Simulation summary

the reaction HCN* → CN* + H* on Si-terminated NbSi2(10-12) was studied in r2SCAN+rVV10//rev-vdW-DF2 (remark: the same calculation in rev-vdW-DF2 missed its lab check; the surface itself rearranges; the barrier may be far too high, as the path may not begin at the reactant's lowest pose), where its forward barrier E<sub>a</sub>,fwd, referenced to the adsorbed reactant equals 1.19 eV and its TS energy vs. gas-phase reactant equals -1.12 eV.

Within RPBE//rev-vdW-DF2, decomposition of adsorbed CH<sub>2</sub>C(CH<sub>2</sub>)NCCH<sub>2</sub> to adsorbed CH<sub>2</sub>C(CH<sub>2</sub>)N and adsorbed CH<sub>2</sub>C on Al-terminated θ-CuAl<sub>2</sub>(001) (remark: the surface itself rearranges) is found to have a forward barrier E<sub>a</sub>,fwd, referenced to the adsorbed reactant of 1.13 eV.

the formation of atomic boron and hexafluoroacetylacetonate from BOC(CF<sub>3</sub>)(CHC(CF<sub>3</sub>)(O)) on Ir(111) (all species adsorbed) (hfac: hexafluoroacetylacetonate) was studied in rev-vdW-DF2 (remark: this method missed its lab check; the barrier may be too low, as DFT didn't follow the whole path; a much lower path may exist), where its forward barrier E<sub>a</sub>,fwd, referenced to the adsorbed reactant equals 1.66 eV.

the decomposition of CH<sub>3</sub>NH* into CH<sub>2</sub>NH* and H* over Ni/Si-terminated NiSi(010) (lattice constants ordered b < a < c) was studied in RPBE//rev-vdW-DF2 (remark: the barrier may be too low, as DFT didn't follow the whole path), where its forward barrier E<sub>a</sub>,fwd, referenced to the adsorbed reactant equals 0.82 eV.

the reaction CH3C(C)NC* → CH3CC* + CN* on Ni(111) was studied in optB88-vdW//rev-vdW-DF2 (remark: the same calculation in rev-vdW-DF2 missed its lab check), where its forward barrier E<sub>a</sub>,fwd, referenced to the adsorbed reactant equals 1.04 eV.

Within optB88-vdW//rev-vdW-DF2, CCCC* → 2 C2* on Si-terminated NiSi<sub>2</sub>(111) (remark: the same calculation in rev-vdW-DF2 missed its lab check; the surface itself rearranges) is found to have a forward barrier E<sub>a</sub>,fwd, referenced to the adsorbed reactant of 0.73 eV.

the reaction CH* → C* + H* on Si/Ti-terminated C54-TiSi2(131) (axes a < b < c) was studied in rev-vdW-DF2 (remark: this method missed its lab check), where its forward barrier E<sub>a</sub>,fwd, referenced to the adsorbed reactant equals 1.53 eV.

the reaction Ti(CH3CH(CH3)O)4(NH)* → Ti(CH3CH(CH3)O)3(NH)* + CH3CH(CH3)O* on N/Ti-terminated TiN(100) was studied in r2SCAN+rVV10//rev-vdW-DF2 (remark: the same calculation in rev-vdW-DF2 missed its lab check), where its forward barrier E<sub>a</sub>,fwd, referenced to the adsorbed reactant equals 1.09 eV.

HCl* dissociation into Cl* and H* on O-precovered, Si-terminated tetragonal MoSi<sub>2</sub>(112) (14.5 O/nm²) (periodic surface cell of 1.24 square nanometres) was studied in RPBE//rev-vdW-DF2 (remark: the surface itself rearranges; the layer has a lower arrangement that the search missed; the layer rearranges into a higher form than its reference, and a lower one may exist; may include a further rebuilding of the surface), where its forward barrier E<sub>a</sub>,fwd, referenced to the adsorbed reactant equals 0.91 eV.

Within rev-vdW-DF2, the dissociation of Ta(NH)Br<sub>3</sub>* into TaNBr<sub>3</sub>* and H* on N-terminated ε-TaN(10-11) (remark: this method missed its lab check) is found to have a forward barrier E<sub>a</sub>,fwd, referenced to the adsorbed reactant of 0.60 eV.

Within RPBE//rev-vdW-DF2, the reaction AlH3(N(CH3)3)* → AlH3* + N(CH3)3* on Al/Ni-terminated NiAl(110) precovered with 22.4 Ni per nm² (periodic surface cell of 0.94 square nanometres) (remark: a bond is so stretched that an adsorbate may be little more than its pieces; an adsorbed state may be short-lived; it may split as it lands; the barrier may be far too high, as the path may not begin at the reactant's lowest pose; only an estimate, as no saddle converged) is found to have a forward barrier E<sub>a</sub>,fwd, referenced to the adsorbed reactant of 0.87 eV.

Within rev-vdW-DF2, the reaction RuCl2(CO)2* → RuCl2(CO)* + CO* on Ru(0001) (remark: this method missed its lab check) is found to have a forward barrier E<sub>a</sub>,fwd, referenced to the adsorbed reactant of 0.51 eV.